Simulation summary

r2SCAN run on YScPt₂Ga₄ (Amm2) finished: states at Fermi level with spin-orbit coupling = 0.35 per eV per atom
r2SCAN run on Sr3Pt4Zn4 (Immm) finished: states at Fermi level with spin-orbit coupling = 0.41 per eV per atom
r2SCAN+rVV10 run on Ta₃VMoSe₁₀ (R3m) finished: states at Fermi level with spin-orbit coupling = 0.48 per eV per atom
r2SCAN run on LaPt₃Si₂ (C2/m) finished: states at Fermi level with spin-orbit coupling = 0.44 per eV per atom, cohesive energy with spin-orbit coupling = 5.78 eV/atom
r2SCAN run on half-Heusler MgPdSb (F-43m) finished: states at Fermi level with spin-orbit coupling = 0.39 per eV per atom
r2SCAN+rVV10 run on ScAgBi2 (P4/nmm) finished: states at Fermi level with spin-orbit coupling = 0.25 per eV per atom
r2SCAN run on TiIrAl3 (Pm-3m) finished: states at Fermi level with spin-orbit coupling = 0.51 per eV per atom, cohesive energy with spin-orbit coupling = 5.06 eV/atom
r2SCAN run on Sr₂MnPt₃Si₄ (P-4m2) finished: states at Fermi level with spin-orbit coupling = 0.40 per eV per atom
r2SCAN run on Mg₅TiIr₆ (Immm) finished: states at Fermi level with spin-orbit coupling = 0.40 per eV per atom, cohesive energy with spin-orbit coupling = 4.79 eV/atom
r2SCAN run on CaAu₄As (F-43m) finished: states at Fermi level with spin-orbit coupling = 0.40 per eV per atom
r2SCAN+rVV10 run on Li₂ScPaTe₄ (P2/m) finished: states at Fermi level with spin-orbit coupling = 0.42 per eV per atom
r2SCAN run on MgIrPdSn (F-43m) finished: states at Fermi level with spin-orbit coupling = 0.47 per eV per atom
r2SCAN run on Ta₄V₃ (P6/mmm) finished: states at Fermi level with spin-orbit coupling = 0.87 per eV per atom, cohesive energy with spin-orbit coupling = 6.33 eV/atom
r2SCAN+rVV10 run on RbIn2UBr8 (P2/m) finished: states at Fermi level with spin-orbit coupling = 0.36 per eV per atom
r2SCAN+rVV10 run on MgGa2Te4 (I422) finished: states at Fermi level with spin-orbit coupling = 0.017 per eV per atom
r2SCAN+rVV10 run on Sr₃Pt₃Bi₄ (I-43d) finished: states at Fermi level with spin-orbit coupling = 0.74 per eV per atom